Simulation summary

At the HISS level, O-deficient site (V_O) with added S close to the a-Al2O3/a-InGaZnO4 interface (depth in a-InGaZnO4 = 2.4 Å, relative to interface 1) (remark: one site in one model; the passivant doesn't stay bonded at the defect; includes a wider rearrangement of the stack; an unsure charge correction; the same calculation in HSE06 missed its lab check) shows a thermodynamic transition level ε(+6/0) relative to the valence band maximum of amorphous InGaZnO4 of 2.46 eV. According to HISS, C on O's site with added H near the interface of amorphous SiO2 on amorphous InGaZnO4 (model 2) (3.4 Å into the amorphous InGaZnO4 from interface 2) (remark: one site in one model; a metastable level in HSE06; the glass itself may hold the carrier; includes a wider rearrangement of the stack; the same calculation in HSE06 missed its lab check) has a thermodynamic transition level ε(+3/+2) relative to the valence band maximum of amorphous InGaZnO4 of 2.93 eV, a thermodynamic transition level ε(+2/+1) relative to the valence band maximum of amorphous InGaZnO4 of 2.59 eV and a thermodynamic transition level ε(+1/0) relative to the valence band maximum of amorphous InGaZnO4 of 3.23 eV.